According to RPBE//rev-vdW-DF2, SiCl2I2 on MnP-type RhSi(011), Si-terminated, in the b < a < c axis setting (remark: the same calculation in rev-vdW-DF2 missed its lab check) has an adsorption energy (negative if bound) of 0.24 eV and a formation energy (against HCl(g), SiH4(g), HI(g) and H2(g)) of -2.25 eV.

At the DFT-r2SCAN level, La_i in amorphous ZrO2 (Fermi level at mid-gap) (remark: not checked against measurements; a learned potential made the glass) shows a most stable charge state of 3 e.

According to r²SCAN+rVV10, a full inhibitor layer of ethanol (bound by EtOH → C2H5O* + ½ H2) on bare (111) face of platinum (1.67 nm² cell, 4.2 molecules per nm²) has a mean length of the C-Pt bonds to the surface of 2.08 Å, a mean Bader charge of a molecule's largest adsorbed fragment of 0.05 e and a change in the cell's dipole moment from the uninhibited surface (positive if its positive end points outward) of 1.24 e Å.

At the r²SCAN+rVV10//rev-vdW-DF2 level, the reaction RuF* → Ru* + F* on Ru(0001) (remark: this method puts whole depositions too far uphill) shows a reaction energy (each species adsorbed separately) of 0.65 eV.

At the rev-vdW-DF2//r²SCAN+rVV10 level, H2 adsorbed on amorphous Ta2O5 surface with 4.7 OH groups per nm² after bis(ethylcyclopentadienyl)ruthenium reacts with O-H* to form O-Ru(EtCp)* and release ethylcyclopentadiene (1.27 nm² cell) (remark: not checked against measurements; one patch of a glass that a learned potential made; the adsorbed molecule has a nearly broken bond; the slab has a lower form) shows a molecular adsorption energy (negative if bound) of -0.37 eV.

At the DFT (LDA) level, wurtzite-structure AlN containing 8.33 at.% zinc and 8.33 at.% titanium relative to total cations ((0001) film at +3% biaxial strain, one quasi-random Al40Zn4Ti4N48 cell) (remark: the same calculation in r2SCAN+rVV10 missed its lab check) shows an electromechanical coupling kt² of 22.9 %.

At the RPBE level, the twin boundary on (50-54) in WC-type TaN (remark: not checked against measurements; a lower structure may exist; the cut leaves faces that lie above the crystal's plain ones) shows a work of separation of 3.38 J/m².

According to transition-state theory on r²SCAN+rVV10, the reaction Si-F + HCl → Si-Cl + HF of one molecule with one Si-F bond in F-doped silicon oxide (SiOF) with 7 at.% F (amorphous Si36F8O68 model) (at one 1.58 Å bond picked as typical, with the attacked Si bonded to F at 1.58, O at 1.60, O at 1.60 and O at 1.63 Å, and the leaving F to 1 Si) (remark: not checked against measurements; the glass is a bond-switching model; no tunnelling or back reaction) has a log10 of the prefactor in s⁻¹ (including the zero-point term, 900 °C) of 12.0.

At the DLPNO-CCSD(T)/CBS//B3LYP-D4 plus ωB97M-V/SMD solvation level, H3O⁺-assisted cleavage of the Si–O bond by HF in water for the Si(OSiH3)2(OH)-OSiH3 cluster model of SiO2 (3 further explicit waters, etchant at 1 mol/L, its parts already together, associative path) (remark: this method missed its lab check) shows a Gibbs energy barrier at 25 °C (largest rise from the reactants or any minimum reached first) of 78.2 kJ/mol and a log10 of the Eyring rate per bond in s⁻¹ (25 °C, 1 mol/L of preassociated etchant) of -0.9.

At the DFT-HSE06 level, interstitial Cu in monoclinic HfO2 (P21/c) (net spin 1 μB at charge +2 and 0 μB at charge +1) (remark: such values missed their lab check) shows a relaxation energy (charge +2, from the geometry of charge +1) of 1.91 eV and a relaxation energy (charge +1, from the geometry of charge +2) of 1.47 eV.

At the DFT-HSE06 level, interstitial Ti in diamond cubic Si (Fd-3m) (in its lowest form at each charge) (remark: a charge isn't stable at this strain) shows a change in formation energy at +2% biaxial strain in the (001) plane in the most favourable orientation (charge +2, Fermi level at the valence band top) of 171 meV.

At the rev-vdW-DF2 level, the band of the Si-O stretch of O bonded to Ge and Si (mixed with the Ge-O stretch of O bonded to Ge and Si; one mode per cell) at the reacting site after the step O-H* + SiMe3(NMe2) → O-SiMe3* + HNMe2 on Ge(100)-(2×1), with one OH and one H on each dimer, and every OH on the same side of the row (1.3 nm² cell) (remark: not checked against measurements; the product may have lower forms) shows an infrared intensity (per cell, field normal to the surface) of 180 km/mol.